{"formula": "AlN", "sg": "P63mc", "case": "threading screw (c-type) dislocation, Burgers vector [0001], line along [0001], core structure: double 6 ring, with bonds between like atoms, dipole array with cores 19 Å apart", "xc": "r2SCAN", "remark": "not checked against measurements", "d_min(Al-N) at the core [Å]": 1.81, "longest Al–N bond length in the core [Å]": 2.09, "d_Al-Al (core) [Å]": 2.30, "d_N-N (core) [Å]": 1.56}